Computed values

Calculations on Zr2AsTe [P6_3/mmc] with r2SCAN yield a C11 of 150 GPa, a C12 of 70.8 GPa, a C13 of 78.2 GPa, a C33 of 161 GPa and a C44 of 81.2 GPa.
With r2SCAN, we obtain for IrAs3O9 [P-1] an electron effective mass at 10° from the b axis of 0.57 m₀, an effective mass of electrons at an angle of 10° to [101] of 0.70 m₀ and an electron effective mass in a direction tilted 32 degrees from the a axis of 0.84 m₀.
Calculations on La2MgRh4Ga3 [P-4m2] with r2SCAN yield a ρλ along the worst axis of 25.9 ×10⁻¹⁶ Ω m².
Calculations on SrAgGa [Pnma] with r2SCAN yield an optical reflectivity R at 450 nm of 62 %, an optical reflectivity R at 550 nm of 61 %, an optical reflectivity R at 633 nm of 54 % and an optical reflectivity R at 650 nm of 54 %.
Calculations on C3H5KO4 [P2_1/c] with r2SCAN+rVV10 yield an electron effective mass m* of 4.90 m₀.
Calculations on MgNiP2O7 [C2] with r2SCAN+U yield a magnitude of CQ(Ni) of 14.0 MHz, a maximum nickel nuclear quadrupole resonance (NQR) frequency of 7.02 MHz, a Vzz(P) of 6.64 ×10²¹ V/m² and a η of the EFG at P of 0.02.
Calculations on ScBeB4 [Pbam] with r2SCAN yield a density of states at the Fermi energy of 0.10 per eV per atom.
Calculations on SrCa3La2Sb2O12 [P1] with r2SCAN yield a Vzz(Sr) of -4.79 ×10²¹ V/m², a η of the EFG at Sr of 0.22, a magnitude of CQ(Sr) of 35.3 MHz and a maximum strontium nuclear quadrupole resonance (NQR) frequency of 5.87 MHz.
With r2SCAN, we obtain for CeRu2Al10 [Cmcm] a mean ε2 over 800–2500 nm (interband only, no Drude term) of 36.
Calculations on Na2HoMoO4(PO4) [Ibca] with HSE06 (remark: 4f levels left out) yield a calculated Eg of 5.75 eV.
Calculations on ZnInAlSe4 [I-4] with r2SCAN yield a r2SCAN Eg w/o SOC of 2.01 eV.
With r2SCAN, we obtain for Pd8Bi2As [C2/m] an interband imaginary permittivity ε″ at 0.5 eV of 70, an interband imaginary permittivity ε″ at 0.75 eV of 53, an interband imaginary permittivity ε″ at 1 eV of 41, an interband imaginary permittivity ε″ at 1.25 eV of 30, an interband imaginary permittivity ε″ at 1.5 eV of 25 and an interband imaginary permittivity ε″ at 2 eV of 19.